Within HSE06-D3(BJ)//r²SCAN+rVV10, the reaction Hf* + 4 F* + 4 HCOOH(g) → Hf vacancy + Hf(HCOO)4(g) + 4 HF(g) at a top Hf atom (originally bonded to 6 F; already out on the surface, 6.3 Å from its lattice site) on fluorinated monoclinic HfO2(-111), with 18.3 F per nm² (in a rebuilt form of the surface, 1.31 nm² cell) (remark: r2SCAN+rVV10 missed its lab check on which materials etch; the last uptake includes an O atom's return to its site; the surface has many rebuilt forms, and lower ones may exist; the surface is metastable, as it has a lower form) is found to have an overall reaction energy per removed atom of 3.20 eV.